Compound & Space group & Theory & Remark & Result & expt. \\
\hline
C2 Cs1 La1 O6 & C2/c, No. 15 & r²SCAN & - & number of electrons in occupied 2p states per C atom 1.4; normalized first moment of the occupied C 2p projected density of states about the VBM -5.75 eV; number of electrons in occupied 2p states per O atom 4.7; normalized first moment of the occupied O 2p projected density of states about the VBM -2.86 eV & - \\
Ir2 Te3 & R-3c, No. 167 & r²SCAN & - & enthalpy of formation -0.26 eV atom⁻¹ & - \\
O7 Pd2 Y2 & Fd-3m, No. 227 & r²SCAN & - & bulk modulus K 200 GPa & - \\
Fe1 Mg2 Rh4 Sn1 & P4/mmm, No. 123 & r²SCAN & - & unscreened free-carrier plasma energy ħω_p 4.09 eV; minimum Drude plasma frequency over polarization directions 4.00 eV; energy of the lowest-lying plasmon 16.77 eV; solar absorptivity of the opaque material 44 %; visible light transmission (VLT) through a 10 nm film 20 %; hyperbolic window width 0.00 eV & - \\
Pt1 Sc1 & Cmcm, No. 63 & r²SCAN & - & theoretical band gap 0.00 eV & Pt1 Sc1 (CsCl type, Pm-3m): band gap = 0 eV (a metal, no gap) \\
Bi1 Pt1 Si1 & R-3m, No. 166 & r2SCAN+rVV10 & - & worst-axis resistivity scaling figure of merit ρ0 × λ 26.4 ×10⁻¹⁶ Ω m² & - \\
Al4 La2 Pd3 Rh1 & P-4m2, No. 115 & r²SCAN & metallic, and in good metals electrons carry most of the heat & K/G 5.07; longitudinal wave velocity 4.39 km/s; transverse acoustic velocity 1.73 km/s; average elastic wave velocity vm 1.97 km/s; Debye temperature θD 218 K; κL,min 0.61 W/(m K) & - \\
C1 Pu1 Ru3 & Pm-3m, No. 221 & r²SCAN & - & mean Bader atomic volume of plutonium 17.2 Å3; mean Bader atomic volume of ruthenium 15.4 Å3; mean Bader atomic volume of carbon 8.0 Å3 & - \\